Sr6CaSn3N2 [Cmmm] by r²SCAN => unsigned quadrupole coupling constant (QCC) of N 0.364 MHz, frequency of the uppermost N NQR line 0.302 MHz
strontium bismuth sulfide (Sr₂Bi₂S₅) [P3̄m1, trigonal] by r²SCAN+rVV10 => unsigned quadrupole coupling constant (QCC) of Bi 62.4 MHz, frequency of the uppermost Bi NQR line 10.4 MHz
cesium bismuth oxide (CsBiO₂) [C2/c, monoclinic] by r²SCAN => unsigned quadrupole coupling constant (QCC) of Bi 662 MHz, frequency of the uppermost Bi NQR line 103 MHz, oxygen electric field gradient (V_zz) 8.15 ×10²¹ V/m², electric field gradient asymmetry η at the oxygen nucleus 0.40, unsigned quadrupole coupling constant (QCC) of O 5.05 MHz, frequency of the uppermost O NQR line 1.47 MHz
Sc2CoZn [Cmcm] by r²SCAN => unsigned quadrupole coupling constant (QCC) of Co 11.9 MHz, frequency of the uppermost Co NQR line 2.37 MHz, zinc electric field gradient (V_zz) 0.83 ×10²¹ V/m², electric field gradient asymmetry η at the zinc nucleus 0.26, unsigned quadrupole coupling constant (QCC) of Zn 2.45 MHz, frequency of the uppermost Zn NQR line 0.725 MHz